formula; case; theory; remark; E(initial) w.r.t. isolated passivated site (q = 0) + gas-phase H2 [eV]; saddle-point energy measured from the neutral passivated site and a gas-phase H2 molecule at infinite separation [eV]; energy of the final state with respect to the neutral passivated site alone and a free H2 molecule [eV]
Si DB backed by three O atoms near the Si0.5Ge0.5(001)/SiO2 interface, Si0.5Ge0.5 strained to Si; 3.6 Å into the amorphous SiO2 from interface 2, total charge 0, reaction: Si-H + H′2 → Si-H′ + HH′; HSE06; "one path at one site in one model; an end point may not be fully relaxed; this method missed its lab check"; 0.37; 2.71; 0.11